First-principles data

1. Sc2NO (No. 166), neutral interstitial B (B(i)), supercell size: 28 atoms: DFT-LDA density of states within about 0.4 eV of the Fermi energy 0.216 states/eV per atom
2. intermetallic Co7Pd3 (No. 187), Fe-on-Co substitution (Fe(Co)) (site 3 of 4), x_Fe = 14.3%: DFT (PBEsol) density of states within about 0.4 eV of the Fermi energy 0.977 states/eV per atom, spin polarization ratio near the Fermi energy -57.69 %, net spin magnetic moment per cell 13.84 μB, largest on-site spin moment 2.813 μB
3. intermetallic Fe3Ir3Co8 (No. 65): r2SCAN+rVV10 density of states within about 0.4 eV of the Fermi energy 0.734 states/eV per atom, spin polarization ratio near the Fermi energy -46.80 %, largest on-site spin moment 3.123 μB
4. intermetallic MgLa3In12 (No. 123), Hf-on-La substitution (Hf(La)) (site 1 of 2), substituted fraction x = 1/6: r2SCAN+SOC density of states within about 0.4 eV of the Fermi energy 0.434 states/eV per atom
5. intermetallic MgSc2Hf (No. 166), neutral Sc on the Hf site (Sc(Hf)), supercell size: 36 atoms: DFT (PBEsol) (remark: doubtful: it relaxed to a cell whose proportions differ from the given one's by over 8%) density of states within about 0.4 eV of the Fermi energy 1.215 states/eV per atom
6. 6H-BaRuO3, Cl-on-O substitution (Cl(O)) (site 1 of 2), substituted fraction x = 1/18: OFR2 density of states within about 0.4 eV of the Fermi energy 0.694 states/eV per atom
7. intermetallic Ag4Cu (No. 139), neutral Ag on the Cu site (Ag(Cu)), supercell size: 25 atoms: HSEsol density of states within about 0.4 eV of the Fermi energy 0.222 states/eV per atom
8. Fe5Co3B4 (Cm), Zn substituting for Fe (site 4 of 5), 1 in 15: MS1 density of states within about 0.4 eV of the Fermi energy 0.479 states/eV per atom, spin polarization ratio near the Fermi energy -38.58 %, net spin magnetic moment per cell 42.62 μB, largest on-site spin moment 2.568 μB